DFT results

crystal  symmetry  theory  result
Y3ScSi6Ge6  Cm  r2SCAN meta-GGA  mean Y–neighbor distance (10 nearest neighbors) 3.001 Å; mean Sc–neighbor distance (10 nearest neighbors) 2.903 Å
ordered YSi1.5Ge1.5  C2/m  r2SCAN meta-GGA  mean Y–neighbor distance (10 nearest neighbors) 3.013 Å